Calculated properties

α-cristobalite SiO2(101) surface with 4.9 single silanol groups per nm², C atom (in C2H5Zn; bonded to 3 H and C) of the adsorbed product of the step O-SiMe3* + ZnEt2 → O-ZnEt* + SiMe3Et (earlier: SiMe3(NMe2) binds at O-H and loses NMe2 as HNMe2), coverage 0.61 per nm²; r2SCAN ΔSCF on r2SCAN+rVV10 geometries (remark: its lab check passed, but had no case like this; the product may have lower forms); C 1s core ionization energy (relative to the vacuum level of the surface with no adsorbate, calibrated using one experimental peak): 290.13 eV